DFT-r2SCAN predicts that the Y3Co11B4 (10-11) surface (P6/mmm, no. 191) (YCo3B-terminated, with Co beneath) has a work function of 3.6 eV.

DFT-r2SCAN gives a randomly mixed alloy of Ti0.476Mg1.524Rh (I4/mmm, no. 139) a formation energy of -0.5 eV/atom.

r2SCAN with HSE06 band edges gives strontium titanium oxide (SrTiO3) (P4mm, no. 99) (remark: By its imaginary polar vibration the perfect crystal would distort at 0 K, and these numbers are for the undistorted form) a p type limit above valence band of 1.01 eV and a n type limit below conduction band of -1.20 eV.

r2SCAN+rVV10 predicts that the (0001) surface of RbHoSe2 (R-3m) (ending in half a plane of Rb over Se, from the bulk band edges) (remark: The ionisation energy lies outside the usual range, so it may be wrong; 4f levels left out) has an electron affinity of -0.6 eV.

DFT-r2SCAN predicts that a self-trapped electron in TiO2-II (Pbcn) has a trapping energy of 0.24 eV, a level below conduction band of 0.79 eV and a distortion energy of 0.55 eV.

DFT-HSE06 gives the Ge2Sb2Se5 (0001) surface (P-3m1, no. 164) (Se-terminated, with Sb beneath, from the bulk band edges) an electron affinity of 4.5 eV.

r2SCAN with HSE06 band edges predicts that a W(Ta) center in Ta2Pt3Se8 (Pbam, no. 55) (remark: further charges may be stable) has a unpaired electrons (charge +1) of 0.00 and a unpaired electrons (charge 0) of 1.

DFT-r2SCAN gives the (10-11) surface of Ta7Fe6 (R-3m) (ending in half a plane of Ta over 2 Fe) a work function of 4.2 eV.

DFT-r2SCAN gives the Li2PtSb (100) surface (F-43m, no. 216) (terminated by a half layer of LiSb, with LiPt beneath) an outer atoms move out from slab middle (Li) of -0.22 Å and an outer atoms move out from slab middle (Sb) of 0.11 Å.

DFT-HSE06 gives a nearest-neighbor Ti(Zr)–Si(Zr) pair in baddeleyite (zirconium oxide) (remark: the host may rearrange around Si_Zr–Ti_Zr(+2)) a binding energy (positive if they attract) (Si_Zr(+1) + Ti_Zr(+1) → Si_Zr–Ti_Zr(+2)) of 0.31 eV.

DFT-r2SCAN gives F migration by the vacancy mechanism in HfO2 (Pca21) (polar orthorhombic, on O's site, paired with a vacancy of O, charge +3) (remark: The guest and the vacancy have formal charges of one sign, so they may repel, and be kept together only by the definition) a migration barrier (along [0 0 1]) of 0.61 eV, a top of the highest hop in which the guest moves of 0.61 eV, a upper bound on the migration barrier (within the (0 1 0) plane) of 0.88 eV and a upper bound on the migration barrier (in all three dimensions) of 1.12 eV.

r2SCAN with HSE06 band edges predicts that a Ge(B) center in cristobalite-like boron orthophosphate (remark: further charges may be stable) has a unpaired electrons (charge +1) of 0.00, a unpaired electrons (charge 0) of 1 and a unpaired electrons (charge -1) of 0.00.

DFT-HSE06 gives Co on V's site in CaBi6V4O20 (P-1) (site 2i at 0.34 0.38 0.25) a transition level above valence band (-2/-3) of 3.03 eV, a transition level below conduction band (-2/-3) of 0.95 eV, a transition level above valence band (-3/-4) of 3.67 eV and a transition level below conduction band (-3/-4) of 0.31 eV.

r2SCAN with HSE06 band edges gives a Zr(Y) center in Y5ScN6 (C2/m, no. 12) (site 4g at 0 0.34 0, in the growth that favours it most) (remark: Its formation energy is below zero at every Fermi level, so either the crystal takes up this defect in bulk, or a competing phase that would limit it isn't listed) a formation energy with Fermi level at valence band top (charge +1) of -1.38 eV and a formation energy with Fermi level at valence band top (charge 0) of -0.31 eV.

r2SCAN+rVV10 with HSE06 band edges predicts that a Ga(Ge) center in ordered GeSe0.875S0.125 (P-1, no. 2) (site 2i at 0.35 0.46 0.12, in the growth that favours it most) has a formation energy with Fermi level at valence band top (charge +1) of 0.91 eV, a formation energy with Fermi level at valence band top (charge 0) of 1.20 eV and a formation energy with Fermi level at valence band top (charge -1) of 1.62 eV.

r2SCAN+rVV10 with HSE06 band edges gives a Vac(S) center in RbSbS2 (P-1, no. 2) (site 2i at 0.33 0.98 0.37) (remark: further charges may be stable) a unpaired electrons (charge +2) of 0.00, a unpaired electrons (charge +1) of 1 and a unpaired electrons (charge 0) of 0.00.

DFT-r2SCAN gives a neutral Ag vacancy in AgCo2S4 (Fd-3m) (Ag-rich) a unrelaxed formation energy of 1.27 eV and a change of net moment of 0.0 μB.

r2SCAN+rVV10 with HSE06 band edges gives a H(i) center in ordered Sr0.5Ca0.5P (P-62m, no. 189) (in the growth that favours it most) a formation energy with Fermi level at valence band top (charge +1) of 0.83 eV and a formation energy with Fermi level at valence band top (charge -1) of 1.19 eV.

r2SCAN with HSE06 band edges predicts that a Si(B) center in Pr2MoB2O9 (P-1, no. 2) (site 2i at 0.24 0.75 0.84) has an emission width at 300 K (hole capture at charge 0) of 0.75 eV.

DFT-r2SCAN predicts that the (100) surface of La2ZrS5 (Pnma) (ending in S over S and 2 La) has a tensile surface stress averaged over directions of 0.0 N/m.

r2SCAN with HSE06 band edges predicts that a Mo(Ta) center in Ba4Ta2O9 (P63/m, no. 176) (in the growth that favours it most) has a formation energy with Fermi level in mid gap of -0.37 eV.

DFT-HSE06 gives Ca on Al's site next to Mg on Al's site in alpha-Al2O3 (R-3c) (remark: the host may rearrange around Ca_Al–Mg_Al(+2); the host may rearrange around Ca_Al–Mg_Al(+1)) a transition level above valence band (+2/+1) of 0.24 eV and a transition level below conduction band (+2/+1) of 7.87 eV.

r2SCAN with HSE06 band edges predicts that Mg on Ga's site in Ga4SiO8 (C2/m) (site 4i at 0.24 0 0.64) (remark: further charges may be stable) has an emission width at 300 K (electron capture at charge 0) of 0.72 eV.

r2SCAN+U gives the AgMgNiF6 (001) surface (C2/c, no. 15) (terminated by a half layer of Ag, with 3 F beneath, from the bulk band edges) an electron affinity of 6.8 eV.

r2SCAN with HSE06 band edges predicts that a H(i) center in SrO3 (Aea2, no. 41) has a unpaired electrons (charge 0) of 1 and a unpaired electrons (charge -1) of 0.00.

r2SCAN+rVV10 predicts that the ordered SiTe0.5Se1.5 (20-1) surface (Cm, no. 8) (Se-terminated, with Te beneath, from the bulk band edges) has an ionization energy of 5.6 eV.

r2SCAN+rVV10 predicts that the Bi4(P2Se6)3 (001) surface (P-1, no. 2) (Se-terminated, with Se and 3 Se beneath, from the bulk band edges) has an electron affinity of 4.2 eV.

DFT-r2SCAN predicts that the (101) facet of bismuth oxyselenide (Bi2O2Se) (I4/mmm, no. 139) (Bi-terminated, with O beneath) has an outer atoms move out from slab middle (Bi) of -0.17 Å.

DFT-r2SCAN gives a dilute Sn impurity in WRu3 (P-6m2, no. 187) (remark: it replaces Ru) a heat of solution at saturation of 0.29 eV and a change of volume of 6.0 Å³ per solute atom.

r2SCAN with HSE06 band edges gives a Ho(La) center in LaInS3 (Pnma, no. 62) (in the growth that favours it most) a formation energy with Fermi level in mid gap of 0.78 eV.

r2SCAN+rVV10 predicts that SnSeS (P63mc, no. 186) has a volume of 25 Å³/atom.

DFT-HSE06 gives a nearest-neighbor Ni(i)–N(Si) pair in elemental silicon (Si) a binding energy (positive if they attract) (Fermi level at the valence band's top) of 0.33 eV.